{"formula": "Mg2Al2Te2Se3", "sg": "P-3m1, trigonal", "case": "at 300 K", "xc": "r2SCAN+rVV10", "median phonon group velocity (heat-carrying modes, κ_max direction) [km s⁻¹]": 1.7, "median lifetime of heat-carrying phonons along the direction of highest thermal conductivity [ps]": 11}